Calculated properties

4H-silicon carbide [P63mc], Mg–Mg complex (Mg_Si–Mg_Si), hk configuration on the Si sublattice, M = 5 μB (q = +1) and 4 μB (q = 0), metastable geometry in the 0 charge state / DD-r2SCAN (remark: the spin is unsure) / transition level above valence band (+1/0): 0.42 eV / transition level below conduction band (+1/0): 3.09 eV
O vacancy decorated with 2 F atoms in the interfacial region of orthorhombic HfO2(100) on amorphous SiO2, located 0.7 Å inside the orthorhombic HfO2 layer from interface 1 / HSE06 hybrid DFT (remark: one site in one model; includes a wider rearrangement of the stack; not checked against measurements) / binding energy (positive if bound) relative to 2 free F atoms (charge +1 before and after): 8.71 eV / binding energy (positive if bound) relative to 2 free F atoms (charge 0 before and after): 11.86 eV
amorphous SiO2 with 4.1 OH/nm², band of the O-H stretch of OH bonded to Hf (the higher in wavenumber of 2 such; one mode per cell) at the reacting site after the step O-H* + O-Hf(OH)3* → (O)2Hf(OH)2* + H2O (earlier: HfCl4 binds at O-H and loses Cl as HCl, then H2O replaces the grafted group's Cl with OH, releasing HCl (three times)), cell covering 1.5 square nanometres / rev-vdW-DF2 (remark: one small patch, and a learned potential made the glass; the product may have lower forms) / mean length of the stretching bonds: 0.964 Å
gas-phase dissociation SeMe(tBu) → SeMe + tBu / CCSD(T)//ωB97X-D3(BJ) (remark: not checked against measurements) / bond dissociation energy at 0 K: 2.55 eV
titanium disilicide (TiSi2) [Fddd], self-supporting film (orientation (001), thickness 2.98 nm), a < b < c, 14 atomic layers thick, ordered F adlayer on the top surface at 5.1 atoms/nm² / r2SCAN meta-GGA / relaxed interlayer spacing (layers 1 and 2 from the top): 2.158 Å / relaxed interlayer spacing (layers 2 and 3 from the top): 2.146 Å / relaxed interlayer spacing (layers 3 and 4 from the top): 2.128 Å
Si(100)(2×1) with two H atoms per dimer (one on each Si), etch step (*Si)2SiBr2 + Br2(g) → (*Si)SiBr3 + *SiBr (Br2 breaking the Si-Si back bond; once the site has reacted with 1 HBr), computational cell spanning 1.18 nm² in the surface plane / RPBE//r2SCAN+rVV10 (remark: not checked against measurements) / adsorption energy before reaction (negative if bound): 0.12 eV / reaction energy (from the separated reactants to the product): -0.20 eV / reaction energy (from the separated reactants to the product, at the best site found): -0.35 eV
N on O's site near the interface of amorphous SiO2 on amorphous InGaZnO4, 6.5 Å into the amorphous InGaZnO4 from interface 1 / TASK (remark: one site in one model; a metastable level in HSE06; the glass itself may hold the carrier; the same calculation in HSE06 missed its lab check) / transition level above valence band of amorphous InGaZnO4 (0/-1): 0.88 eV
hydroxylated monoclinic HfO2(001), with 7.6 bridging OH per nm², then modified (added HCl: 5.7 per nm²), recoil ejection of Cl from the surface, kick along the outward normal to the Cl atom, which has no covalent bonds to the surface and is outermost, 1.06 nm² cell at 0 K / r2SCAN molecular dynamics (remark: not checked against measurements; it's an ion on the surface but leaves neutral, so this includes moving an electron; from the kinematics of one elastic head-on hit from behind, so not a sputtering threshold) / minimum He ion energy to give the threshold recoil: 15.0 eV / minimum Ne ion energy to give the threshold recoil: 5.90 eV / minimum Ar ion energy to give the threshold recoil: 5.47 eV / minimum Kr ion energy to give the threshold recoil: 6.53 eV / minimum Xe ion energy to give the threshold recoil: 8.14 eV / minimum electron energy to give the threshold recoil: 81.6 keV
indium phosphide (InP), Mn replacing In (Mn_In), total spin moment of 4 μB in the 0 charge state and 5 μB in the -1 charge state / HISS (remark: from an extrapolated curve; such barriers missed their lab check, and real ones can be far lower) / classical capture barrier from the configuration-coordinate curves (hole capture at charge -1): 0.03 eV / Marcus capture barrier (hole capture at charge -1): 0.02 eV
H-covered Ge(111), reaction SiH3CH3(g) + H* → SiH2CH3* + H2(g) (exchange with a surface group; the two bonds swap partners) at a surface Ge atom, 1.25 nm² cell / r2SCAN+rVV10 / length of the new Si-Ge bond in the product: 2.38 Å
Re_6 on bare wz-ZnO(10-10), prior to any reaction with the substrate / HSE06+D3(BJ)//r2SCAN+rVV10 (remark: the same calculation in r2SCAN+rVV10 missed its lab check; a larger cell may hold a lower, longer shape; rests on an intact structure that is metastable against reacting with the surface; the program warned about an electronic state) / energy of the heaped or upright form less the flat-lying form: 0.08 eV
alpha-Al2O3 [R-3c], F on O's site next to Zr on Al's site, charge -1, spin 1/2, about C1 symmetry, nucleus: Al with 5 O at 1.81 to 2.06 Å, 2.67 Å from the atom with the most spin / HSE06 hybrid DFT (remark: the isotropic part lacks core polarization) / principal ²⁷Al hyperfine value (smallest in size): 103 MHz / principal ²⁷Al hyperfine value (middle in size): 103 MHz / principal ²⁷Al hyperfine value (largest in size): 130 MHz
cadmium telluride (CdTe), interstitial Te (Te_i), total spin moment of 1 μB in the +1 charge state and 0 μB in the 0 charge state / DD-r2SCAN + one-dimensional multiphonon theory with HSE06 coupling (remark: from an extrapolated curve; such values missed their lab check badly, and real capture can be far faster) / direct multiphonon capture cross-section at 300 K (hole capture at charge 0): 2.3e-16 cm²
NH3 on MeCp-covered Ir(211) (MeCp coverage 1.6 nm⁻²), 1.82 nm² of surface per periodic cell / RPBE//rev-vdW-DF2 (remark: the same calculation in rev-vdW-DF2 missed its lab check on clean surfaces) / adsorption energy (negative if bound): -0.60 eV
non-crystalline In-Zn oxide of metal composition In:Zn = 1:5, Zn atom (neighbours O at 1.98, 1.98 and 2.00 Å; H at 1.69 Å; nearest metal Zn at 2.92 Å; 1.69 Å from the defect) at an O vacancy holding two H (charge +2; as one H on metal and a hydroxyl; the missing O was bonded to 2 In and 2 Zn; nearest metals Zn at 1.9 Å, Zn at 1.9 Å, In at 2.6 Å, In at 2.9 Å and Zn at 3.3 Å) / r2SCAN meta-GGA (remark: such values missed their lab check; a learned potential made the glass) / quadrupole coupling C_Q of ⁶⁷Zn: 6.3 MHz / field-gradient asymmetry η: 0.28
surface reaction Ta(CH3)2(NH3)Cl2* → Ta(CH3)(NH3)Cl2* + CH3* on the N termination of ε-phase TaN(10-11) / optB88-vdW//rev-vdW-DF2 (remark: this method puts whole depositions too far uphill) / reaction energy (each species adsorbed separately): -0.84 eV